compound	symmetry	system	theory	electron affinity [eV]
CdZn<sub>2</sub>STe<sub>2</sub> (11-20) surface	P3m1	t<sub>film</sub> = 8.5 Å	PBEsol	3.80
AgBS<sub>2</sub> (100) surface	P2<sub>1</sub>	t<sub>film</sub> = 13.0 Å	mTASK	3.62
SrAlSiH (11-20) surface	P3m1	t<sub>film</sub> = 12.6 Å	r2SCAN	3.28
InSbTe<sub>3</sub>	Pnma	freestanding sheet, 4-layer slab	r2SCAN+rVV10+SOC	4.45